1. diffusion of hydrogen in bulk aluminum: DFT-r2SCAN (remark: this method missed its lab check) migration barrier of the interstitial H 0.21 eV
2. H grain boundary diffusion along the Σ9 (114)[1-10] symmetric tilt boundary in fcc Ir: RPBE (remark: the same calculation in r2SCAN missed its lab check) migration barrier of the interstitial H (along [1-10]) 0.11 eV, migration barrier of the interstitial H (along [22-1]) 0.96 eV